Simulation summary

- a-InGaZnO$_{4}$ model prepared by cooling at 270 K/ps, Ga atom (bonded to 4 O; 3.45 Å from the defect) at an O vacancy (charge +2; the missing O was bonded to 2 In and 1 Ga; nearest metals Ga at 2.1 Å, In at 2.4 Å, In at 2.8 Å, Ga at 3.5 Å and In at 3.8 Å): HSE06 on r2SCAN geometries (remark: such values missed their lab check; a learned potential made the glass; includes a lasting rearrangement of the glass) ⁷¹Ga quadrupolar coupling constant C_Q 20.7 MHz